According to DFT (PBEsol), wurtzite-structure GaN with 8.33% of its cation sites occupied by La ((0001) growth plane, +1% biaxial strain, one quasi-random Ga44La4N48 simulation cell, free of domain walls) (remark: the same calculation in r2SCAN+rVV10 missed its lab check) has a piezoelectric constant d33,f of a clamped film (along its normal) of 3.47 pm/V. According to r2SCAN-D4//ωB97X-D3(BJ), the ionizing collision of an electron with a free TeH(SH) molecule producing Te(SH) + H⁺ + 2e (remark: not checked against measurements) has a thermochemical threshold energy at 0 K of 16.09 eV. According to PBE0-D3(BJ) on r2SCAN+rVV10 geometries, the reaction Al-O + NH3 → Al-NH2 + H-O of one molecule with one Al-O bond in glassy Zr2Al2O7 (for one 1.83 Å Al–O bond chosen for a low-energy transition state, attacked Al bonded to 5 O, leaving O bonded to 2 Al and 1 Zr at 111° and 127° to that bond) (remark: the same calculation in r2SCAN+rVV10 missed its lab check on reaction energies; a learned potential made the glass; other bonds change too; the search is unsure in glasses with a metal; the attacked bond doesn't fully break) has a reaction energy (from the free gas and the empty glass, negative if favourable) of 0.34 eV. According to rev-vdW-DF2, the band of the antisymmetric Ge-H stretch of GeH2 bonded to Ge and Si (one mode per cell) at the reacting site after the step Ge2H6(g) → Ge2H5* + H* (at neighbouring atoms of two dimers in one row (bare Si and bare Si)) on clean Si(001)-(2×1) surface (cell area 2.4 nm²) (remark: the product may have lower forms) has a harmonic wavenumber of 2064 cm-1. According to r2SCAN+rVV10, the reaction C4H10O3P* + H2 → BuPO3H2 + H* at a full inhibitor layer of butylphosphonic acid (bound by BuPO3H2 + OH* → PC4H10O3* + H2O; 5.4 per nm²) on amorphous Al2O3 with 7.2 OH per nm² (1.11 nm² cell) (remark: this method missed its lab check on layers' densities and losses; one patch of a glass that a learned potential made; the reference surface relaxed to a lower form; the slab has a lower form) has a reaction energy (from the separated reactants to the adsorbed products) of 1.65 eV. At the r2SCAN + Kubo-Greenwood on PBEsol geometries level, N atoms randomly occupying interstitial sites in cubic molybdenum (Mo) [Im-3m, cubic] (N_defects/N_sites = 12.0/100, static ions, directional average) (remark: not checked against measurements) shows a residual resistivity of 61.0 μΩ cm and a residual resistivity per defect concentration of 5.1 μΩ cm per % of sites. According to rev-vdW-DF2, SiSiSi adsorbed on Ir(111) (remark: this method missed its lab check; an adsorbate's atoms are at most weakly bonded to each other; some starts fell apart, so it may be short-lived) has a formation energy (against SiH4(g) and H2(g)) of -4.52 eV. According to HSE06 hybrid DFT, interstitial F next to interstitial H in monoclinic HfO2 [P21/c] (net spin 1 μB at charge -1 and 0 μB at charge -2, in a metastable form at charge -1) (remark: one charge is never the lowest (negative U); the pair isn't bound at some charges; such energies were too low in their lab check) has a vertical emission energy if radiative (electron capture at charge -1) of 0.84 eV and a vertical photoionization energy (electron release from charge -2) of 4.57 eV.